Simulation summary

Crystal  Space group  Functional  Remark  Formation energy [eV per atom]
SnZnO₂  Pm  MACE-MPA-0 (machine-learned potential)  -  -1.33
Li₂Pd₃SSe₈  R-3m  LDA  doubtful: it includes the strain energy of another functional's geometry  -0.34
Pb₉Si  R3m  PBE  doubtful: it includes the strain energy of another functional's geometry  0.32
TaVSe2  R-3m  PBEsol  doubtful  -0.21